Calculated properties

| Crystal | Case | Functional | Remark | Result |
|---|---|---|---|---|
| a-SiO2/3C-SiC | - | r²SCAN | a learned potential made the glass; this method failed its lab check | volumetric mass density of the gate dielectric 2.308 g/cc; ion-clamped dielectric constant of the insulator 2.179 |
| BiClTe/MgPSe3 heterobilayer | - | r2SCAN+rVV10 | - | binding energy per unit area 11.32 meV/Å²; van der Waals gap 3.735 Å; potential step due to the interface dipole 0.04 eV |
| Al(111) on YAlO3(001) (orthorhombic perovskite structure) | - | r2SCAN+rVV10 with HSE06 band edges | - | φBn 2.82 eV |
| chalcopyrite CuInTe2 (110) covered by chalcopyrite AgGaTe2 (110) | - | HSE06 | not checked against measurements | VBO (AgGaTe2 relative to CuInTe2) -0.19 eV; CBO (AgGaTe2 relative to CuInTe2) 0.04 eV |
| film of cubic AlAs (110) on monoclinic Nb2O5 (100) | - | r2SCAN+rVV10 | - | ideal work of separation (W_sep) 0.71 J/m²; minimum distance across the interface d_min 1.79 Å; interface dipole potential step ΔV -0.24 eV |
| film of tetragonal NbP (103) on rhombohedral RbSmS2 (10-14) | - | r2SCAN+rVV10 | this method failed a lab check: work of separation | ideal work of separation (W_sep) 0.63 J/m² |
| interstitial F at the NiSi0.5Ge0.5(10-1)/Si0.5Ge0.5(111) interface | 1.88×10¹⁴ per cm² | r²SCAN | another sort of site lies lower; a lone dopant may differ; an idealized interface; this method failed its lab check | energy of the interstitial configuration in the interior of the Si0.5Ge0.5 layer, measured from the primary interface site 1.46 eV; ΔE(X_Si, interface) vs. main interface site -0.53 eV; E_rel of the interface interstitial vs. the main interface site 0.00 eV; energy of the interstitial configuration in the interior of the NiSi0.5Ge0.5 layer, measured from the primary interface site 2.56 eV; energy for Ni-site substitution in the NiSi0.5Ge0.5 interior with respect to the main interfacial site 1.81 eV |
| amorphous-SiO2/mostly crystalline HfO2 interface with an oxide layer of Ca and Na in a 75:25 ratio | - | r²SCAN | a learned potential made the glass | ΔVT -1.138 V; thickness gain 1.907 Å; relative energy per cation (crystalline oxide = 0) -0.806 eV |